Relaxed structures from a DFT study of the gas-phase ligand exchange Co(acac)2 + AlH(CH3)2 → CoH(acac) + Al(acac)(CH3)2; acac: acetylacetonate

They can include metastable forms and fragments. Learned potentials proposed many of the starting structures.

The products' complex (1 Al, 12 C, 1 Co, 21 H and 4 O atoms, quartet), relaxed in ωB97X-D3(BJ):
39
pbc="F F F"
Co 1.918 -0.045 0.973
C -0.261 2.088 3.94
H -0.613 3.126 3.999
H 0.445 1.891 4.762
H -1.114 1.404 4.07
C 0.419 1.775 2.627
O 0.85 0.584 2.509
C 0.513 2.786 1.647
H 0.092 3.76 1.896
C 1.04 2.627 0.352
C 0.958 3.77 -0.629
H 0.296 3.467 -1.455
H 1.956 3.949 -1.058
H 0.574 4.693 -0.177
O 1.571 1.561 -0.103
C -2.154 -3.786 -2.441
H -1.618 -4.09 -3.353
H -2.402 -4.673 -1.845
H -3.078 -3.28 -2.76
C -1.301 -2.803 -1.688
O -0.975 -1.752 -2.315
C -0.893 -3.083 -0.361
H -1.23 -4.01 0.101
C -0.026 -2.271 0.359
C 0.445 -2.648 1.729
H 1.547 -2.694 1.725
H 0.033 -3.61 2.058
H 0.161 -1.854 2.438
O 0.446 -1.149 -0.102
Al -0.116 -0.229 -1.65
C 1.376 0.118 -2.853
H 2.323 -0.26 -2.431
H 1.237 -0.368 -3.834
H 1.52 1.197 -3.026
C -1.573 0.975 -1.139
H -1.37 1.519 -0.202
H -2.511 0.413 -0.985
H -1.78 1.732 -1.916
H 3.296 -0.829 1.136

An intermediate (1 Al, 12 C, 1 Co, 21 H and 4 O atoms, quartet), relaxed in ωB97X-D3(BJ):
39
pbc="F F F"
Co -0.423 0.172 0.761
C -3.885 2.151 2.22
H -3.402 2.699 3.043
H -4.635 2.795 1.742
H -4.381 1.273 2.66
C -2.821 1.679 1.256
O -1.932 0.923 1.76
C -2.88 2.092 -0.09
H -3.701 2.751 -0.373
C -1.971 1.726 -1.101
C -2.17 2.265 -2.5
H -1.278 2.846 -2.784
H -3.062 2.897 -2.59
H -2.244 1.42 -3.201
O -0.96 0.965 -0.959
C 2.791 -2.05 -1.611
H 3.67 -1.751 -1.018
H 2.741 -1.385 -2.487
H 2.915 -3.09 -1.94
C 1.558 -1.856 -0.774
O 1.317 -0.637 -0.407
C 0.747 -2.918 -0.423
H 1.007 -3.904 -0.807
C -0.365 -2.831 0.472
C -1.096 -4.103 0.836
H -1.034 -4.244 1.925
H -0.694 -4.988 0.326
H -2.161 -3.981 0.584
O -0.791 -1.782 1.013
Al 2.249 0.723 0.424
C 3.721 -0.067 1.453
H 4.026 0.596 2.281
H 4.624 -0.234 0.839
H 3.443 -1.036 1.904
C 2.499 2.237 -0.786
H 2.82 3.148 -0.253
H 3.267 2.027 -1.553
H 1.56 2.473 -1.314
H 0.93 0.998 1.471

The reactants' complex (1 Al, 12 C, 1 Co, 21 H and 4 O atoms, quartet), relaxed in ωB97X-D3(BJ):
39
pbc="F F F"
Co -0.02 -0.066 0.643
C -1.154 3.172 3.194
H -0.153 3.61 3.331
H -1.896 3.975 3.105
H -1.368 2.565 4.087
C -1.122 2.267 1.988
O -0.334 1.29 2.05
C -1.957 2.578 0.872
H -2.569 3.476 0.951
C -2.062 1.864 -0.307
C -2.962 2.347 -1.405
H -2.369 2.501 -2.32
H -3.465 3.282 -1.132
H -3.704 1.57 -1.641
O -1.412 0.75 -0.551
C 1.003 -3.843 2.168
H 0.23 -4.421 1.637
H 0.653 -3.698 3.201
H 1.943 -4.41 2.168
C 1.134 -2.499 1.496
O 0.101 -1.756 1.573
C 2.34 -2.168 0.846
H 3.135 -2.913 0.874
C 2.622 -0.961 0.177
C 3.977 -0.763 -0.455
H 3.841 -0.634 -1.541
H 4.659 -1.603 -0.27
H 4.421 0.168 -0.069
O 1.816 0.018 0.041
Al -1.293 -0.259 -2.22
C -0.56 -1.966 -1.537
H -1.173 -2.462 -0.766
H 0.492 -1.992 -1.209
H -0.598 -2.627 -2.424
C -0.051 0.837 -3.29
H 0.875 1.042 -2.722
H 0.251 0.301 -4.208
H -0.457 1.81 -3.618
H -2.818 -0.38 -2.716
